First-principles data

Crystal, Symmetry, Method, Result
LaSiH, Cmcm, r2SCAN+rVV10, current spin polarisation (positive for majority spin) 0.0 %; square root of the Fermi-surface average of v_F² 5.46 10⁵ m/s; smallest principal value of the plasma frequency tensor 2.24 eV; resistivity–MFP product 41.5 10⁻¹⁶ Ω m²; best-axis ρλ product 33.0 10⁻¹⁶ Ω m²; (ρλ)_max (worst axis) 51.9 10⁻¹⁶ Ω m²
Y3Rh2Si3, Cmcm, r2SCAN+rVV10, current spin polarisation (positive for majority spin) 0.0 %; square root of the Fermi-surface average of v_F² 2.82 10⁵ m/s; smallest principal value of the plasma frequency tensor 1.88 eV; resistivity–MFP product 28.1 10⁻¹⁶ Ω m²; best-axis ρλ product 19.7 10⁻¹⁶ Ω m²; (ρλ)_max (worst axis) 39.0 10⁻¹⁶ Ω m²
HfH, R3m, DFT-r2SCAN, current spin polarisation (positive for majority spin) 0.0 %; smallest principal value of the plasma frequency tensor 1.17 eV; max. eigenvalue of the ωp tensor 3.72 eV; resistivity–MFP product 21.6 10⁻¹⁶ Ω m²; best-axis ρλ product 15.3 10⁻¹⁶ Ω m²; (ρλ)_max (worst axis) 128.1 10⁻¹⁶ Ω m²
Li6B3Sb, C2/m, DFT-r2SCAN, current spin polarisation (positive for majority spin) 0.0 %
LaBeSiH, P4/nmm, DFT-r2SCAN, current spin polarisation (positive for majority spin) 0.0 %
NdIrPt2Be2, Cmmm, r2SCAN+rVV10, current spin polarisation (positive for majority spin) 0.0 %; square root of the Fermi-surface average of v_F² 7.36 10⁵ m/s; smallest principal value of the plasma frequency tensor 3.73 eV; resistivity–MFP product 12.9 10⁻¹⁶ Ω m²; best-axis ρλ product 7.5 10⁻¹⁶ Ω m²; (ρλ)_max (worst axis) 23.2 10⁻¹⁶ Ω m²
Li2PdPt, P-6m2, r2SCAN+rVV10, current spin polarisation (positive for majority spin) 0.0 %; square root of the Fermi-surface average of v_F² 8.79 10⁵ m/s; smallest principal value of the plasma frequency tensor 3.43 eV; resistivity–MFP product 10.2 10⁻¹⁶ Ω m²; best-axis ρλ product 7.5 10⁻¹⁶ Ω m²; (ρλ)_max (worst axis) 34.9 10⁻¹⁶ Ω m²
SrTe2I, Cmcm, r2SCAN+rVV10, current spin polarisation (positive for majority spin) 0.0 %; square root of the Fermi-surface average of v_F² 16.24 10⁵ m/s; smallest principal value of the plasma frequency tensor 0.08 eV; resistivity–MFP product 22.1 10⁻¹⁶ Ω m²; best-axis ρλ product 14.6 10⁻¹⁶ Ω m²; max. eigenvalue of the ωp tensor 7.39 eV
HfVAl5Si, Pmm2, DFT-PBE, current spin polarisation (positive for majority spin) 0.0 %
FeRh3, Cmmm, DFT-r2SCAN, current spin polarisation (positive for majority spin) 0.0 %; smallest principal value of the plasma frequency tensor 5.17 eV; max. eigenvalue of the ωp tensor 7.24 eV; resistivity–MFP product 6.7 10⁻¹⁶ Ω m²; best-axis ρλ product 5.0 10⁻¹⁶ Ω m²; (ρλ)_max (worst axis) 8.8 10⁻¹⁶ Ω m²
La5Ru2Bi, I4/mcm, DFT-PBEsol, current spin polarisation (positive for majority spin) 0.0 %
MoIrSi, Pnma, DFT-r2SCAN, current spin polarisation (positive for majority spin) 0.0 %; smallest principal value of the plasma frequency tensor 1.39 eV; max. eigenvalue of the ωp tensor 1.75 eV; resistivity–MFP product 52.5 10⁻¹⁶ Ω m²; best-axis ρλ product 38.2 10⁻¹⁶ Ω m²; (ρλ)_max (worst axis) 66.5 10⁻¹⁶ Ω m²